Q: What does PBEsol give for the band of the antisymmetric Si-O stretch of O bonded to two Si (one mode per cell) at the reacting site before the step O-H* + O-SiMe2(NMe2)* → (O)2SiMe2* + HNMe2 (earlier: SiMe2(NMe2)2 binds at O-H and loses NMe2 as HNMe2) on OH-terminated amorphous SiO₂ (4.1 OH nm⁻²) (lateral cell size 1.5 nm²) (remark: such values missed their lab check in r2SCAN+rVV10; one small patch, and a learned potential made the glass)?
A: The harmonic normal-mode frequency is 1028 cm-1.